Compound  Space group  Method  States at the Fermi level per eV per atom of its element (Ti 3d)  States at the Fermi level per eV per atom of its element (Ta 5d)  States at the Fermi level per eV per atom of its element (Ag 4d)
Ti2TaAg  P4/mmm  r²SCAN  0.89  0.32  0.048